Computed values

optB86b-vdW on r²SCAN geometries gives Y migration by the vacancy mechanism in Mo (Im-3m) (on Mo's site, paired with a vacancy of Mo) (remark: not checked against measurements) an E_m (3D) of 1.52 eV, a highest saddle-point energy for solute jumps, relative to the most stable solute–vacancy pair of 0.31 eV and a solute–vacancy binding energy (positive = attractive) of 0.54 eV. r²SCAN+rVV10 predicts that Pca2₁ HfO₂ with Sr on 6.25% and Nb on 12.5% of the cation sites (stress-free, Hf₂₆Nb₄Sr₂O₆₄ SQS supercell, one configuration) has a volume/cation of 33.61 Å^3 and a ⟨δ_polar⟩ of the anions from fluorite sites of 0.262 Å. PBE0-D3(BJ)/SMD//B3LYP-D4 with 12 explicit outer waters predicts that [Mn(H₂O)₆]³⁺(aq) + C₂H₃O₂⁻(aq) ⇌ [Mn(C₂H₃O₂)(H₂O)₅]²⁺(aq) + H₂O (ligand, in any protonation state: acetate) (remark: the same calculation in ωB97M-V/SMD missed its lab check; the method's mean absolute error on like measurements is 3.3 log units) has a log10 K_assoc at T = 25 °C of 6.9. DD-PBE0 predicts that Cl_O in amorphous In-Ga oxide (In:Ga = 1:5) (at an O site with original bond lengths of 1.87 and 1.89 Å (Ga–O) and 2.13 Å (In–O)) (remark: a learned potential made the glass; not checked against measurements; one site in one model; includes a lasting rearrangement of the glass) has a Fermi level, counted upwards from the conduction band minimum, at which the ion takes two electrons and parts into a neutral O vacancy and a distant ion (charge +1) of -0.15 eV. r²SCAN-D4/SMD//B3LYP-D4 gives Si-Si bond cleavage by aqueous HF₂⁻ in the Si(OSiH₃)(SiH₃)₂-SiH₃ cluster model of silicon beneath its native oxide (microsolvated by 3 extra waters, 1 mol/L etchant, associative route) (remark: this method missed its lab check) an activation free energy at 25 °C (largest rise from the reactants or any earlier minimum) of 79.5 kJ mol⁻¹ and a log10 of the Eyring rate constant per bond (s⁻¹) at 25 °C and 1 M etchant of -1.1. RPBE on rescaled r²SCAN geometries predicts that a free-standing [111] NW (diameter 0.42 nm) of AlMo₃ (Pm3̄n, #223) (Al₂Mo₆ per period, 8 atoms in total) (remark: partly reconstructed from the ideal cut) has a N(E_F) (with broadening, E_F within the gap) of 0.305 states/(eV atom). r2SCAN meta-GGA gives an O atom (bonded to 1 In and 2 Ga; 3.42 Å from the defect) at interstitial H (charge +1; as a hydroxyl; nearest metals Ga at 2.3 Å, Ga at 2.4 Å, Ga at 2.7 Å, Ga at 2.8 Å and In at 2.9 Å) in amorphous In-Ga oxide (In:Ga = 1:1) (remark: such values missed their lab check; a learned potential made the glass) a NQCC C_Q for ¹⁷O of 4.64 MHz and an EFG asymmetry parameter η of 0.32. RPBE on rescaled r²SCAN geometries gives an added chlorine atom in amorphous Ta₄N₅ (one cell, deepest site, neighbors: Ta (2.41 Å), Ta (2.74 Å), Ta (2.81 Å), Ta (2.99 Å), ZPE excluded) (remark: not checked against measurements; a most stable site has a host atom moved to another place, and a lower one may have been missed; a learned potential made the glass) a solution energy E_s per dissolved atom at the energetically preferred site, from Cl₂ gas of -0.86 eV. r²SCAN on HSE06 geometries gives Fᵢ–Zr_In in bixbyite In₂O₃ (Ia3̄, #206) (charge +1, spin 1/2, on the In site with 6 O at a mean 2.19 Å, about C1 symmetry, nucleus: Zr with 6 O at 2.08 to 2.19 Å and 1 F at 2.09 Å, part of the defect, 2.14 Å from the atom with the most spin) (remark: a lower, rearranged state exists; the isotropic part lacks core polarization; in a test radical the isotropic part was over 25% off the all-electron value) an axial hyperfine parameter b of ⁹¹Zr (defined by A∥ = a + 2b) of -0.49 MHz. HSE06 hybrid DFT gives F on P's site in InAlP2 (P-4m2) (with the pure elements as reservoirs) (remark: not checked against measurements) a formation energy with the Fermi level at midgap of -1.78 eV, a defect charge state q (E_F at midgap) of 0.00 e, a formation energy (charge +2, Fermi level at VBM) of -3.19 eV, a formation energy (charge 0, Fermi level at VBM) of -1.78 eV and a formation energy (charge -2, Fermi level at VBM) of 2.53 eV. r2SCAN meta-GGA gives CdSe (P63mc) (wurtzite structure, in tension along [2-1-10], other stresses relaxed) a Cd-Se bond length (most elongated bond of this type) under a tensile strain of 0% of 2.654 Å, a Cd-Se bond length (most elongated bond of this type) under a tensile strain of 1% of 2.658 Å, a Cd-Se bond length (most elongated bond of this type) under a tensile strain of 2.5% of 2.665 Å, a Cd-Se bond length (most elongated bond of this type) under a tensile strain of 5% of 2.679 Å, a Cd-Se bond length (most elongated bond of this type) under a tensile strain of 7.5% of 2.695 Å and a Cd-Se bond length (most elongated bond of this type) under a tensile strain of 10% of 2.714 Å. LAK with a full core hole on r²SCAN geometries gives an O atom (of a hydroxyl; neighbours Ga at 1.88 Å (which has 4 O), Ga at 1.96 Å (6 O); H at 0.978 Å; 0.98 Å from the defect) at interstitial H (charge +1; as a hydroxyl; nearest metals Ga at 2.4 Å, Ga at 2.5 Å, Ga at 2.5 Å, Ga at 2.6 Å and Ga at 3.0 Å) in amorphous form of Ga₂O₃ (remark: such values missed their lab check; a learned potential made the glass) an O K-edge XANES onset shift (same atom, with defect minus without) of 2.27 eV and an O K-edge XAS centroid shift vs. the same atom in the defect-free structure of 0.93 eV.